According to r2SCAN, Cu in an interstitial position in intermetallic Fe9Co7 (Pm-3m) has a lattice volume expansion due to a single copper interstitial of 20.1 Å3 and a total magnetic moment of the cell with one extra Cu atom relative to the pristine cell of -1.14 μ_B. According to r2SCAN, interstitial Cu in CoNi2 (Immm) (remark: with one Ni atom pushed out of its site) has a lattice volume expansion due to a single copper interstitial of 20.3 Å3.